Compound  Case  Theory  Remark  Result
amorphous In-Ga-Zn oxide (In:Ga:Zn = 1:1:2)  O vacancy holding one H (charge 0; as H on metal; the missing O was bonded to 3 In and 1 Zn; nearest metals Zn at 1.9 Å, In at 2.0 Å, In at 2.3 Å, In at 2.6 Å and Zn at 3.7 Å)  HSE06  not checked against measurements; a learned potential made the glass; it may ionize in a larger cell  energy measured from the midpoint of the two neighbouring charge states' energies (never thermodynamically stable if positive) 0.59 eV
non-crystalline In–Ga–Zn oxide with [In]:[Ga]:[Zn] = 5:1:6  O vacancy holding one H (charge 0; as H on metal; the missing O was bonded to 1 In, 1 Ga and 2 Zn; nearest metals Ga at 1.6 Å, In at 2.0 Å, Zn at 2.6 Å, Zn at 2.7 Å and Zn at 2.7 Å)  HSE06  not checked against measurements; a learned potential made the glass; it may ionize in a larger cell  energy measured from the midpoint of the two neighbouring charge states' energies (never thermodynamically stable if positive) 1.23 eV
non-crystalline In–Ga–Zn oxide with [In]:[Ga]:[Zn] = 1:3:6  O vacancy holding one H (charge 0; as H on metal; the missing O was bonded to 1 Ga and 3 Zn; nearest metals Zn at 1.5 Å, Zn at 1.9 Å, Zn at 2.3 Å, Ga at 2.5 Å and In at 3.6 Å)  HSE06  not checked against measurements; a learned potential made the glass; it may ionize in a larger cell  energy measured from the midpoint of the two neighbouring charge states' energies (never thermodynamically stable if positive) 1.10 eV
a-InZnO (In:Zn = 1:3)  O vacancy holding one H (charge 0; as H on metal; the missing O was bonded to 1 In and 3 Zn; nearest metals Zn at 1.6 Å, In at 2.1 Å, Zn at 2.1 Å, Zn at 2.1 Å and Zn at 3.1 Å)  HSE06  not checked against measurements; a learned potential made the glass; it may ionize in a larger cell  energy measured from the midpoint of the two neighbouring charge states' energies (never thermodynamically stable if positive) 0.83 eV
a-GaZnO (Ga:Zn = 1:5)  O vacancy holding one H (charge 0; as H on metal; the missing O was bonded to 1 Ga and 2 Zn; nearest metals Ga at 1.8 Å, Zn at 1.9 Å, Zn at 1.9 Å, Zn at 3.2 Å and Zn at 3.3 Å)  HSE06  not checked against measurements; a learned potential made the glass; it may ionize in a larger cell  energy measured from the midpoint of the two neighbouring charge states' energies (never thermodynamically stable if positive) 0.52 eV
amorphous In-Ga-Zn oxide (In:Ga:Zn = 1:4:1)  interstitial H (charge 0; as H on metal; nearest metals Zn at 1.7 Å, Zn at 1.8 Å, Ga at 2.9 Å, Ga at 3.0 Å and In at 3.1 Å)  HSE06  not checked against measurements; a learned potential made the glass; the structure isn't a minimum in HSE06  energy relative to the average of the two neighboring charge states, positive if this configuration is never stable, with only the hydride counted at -1 2.08 eV
low-density amorphous InGaZnO$_4$ (5.24 g/cm³)  O vacancy (charge +1; the missing O was bonded to 2 In, 1 Ga and 1 Zn; nearest metals Ga at 1.8 Å, Zn at 2.3 Å, In at 2.4 Å, In at 3.1 Å and Ga at 3.7 Å)  HSE06  not checked against measurements; a learned potential made the glass  energy measured from the midpoint of the two neighbouring charge states' energies (never thermodynamically stable if positive) 1.00 eV
a-GaZnO (Ga:Zn = 1:1)  interstitial H (charge 0; as H on metal; nearest metals Zn at 1.8 Å, Zn at 1.9 Å, Ga at 2.5 Å, Ga at 3.2 Å and Zn at 3.5 Å)  HSE06  not checked against measurements; a learned potential made the glass; the structure isn't a minimum in HSE06  energy relative to the average of the two neighboring charge states, positive if this configuration is never stable, with only the hydride counted at -1 2.31 eV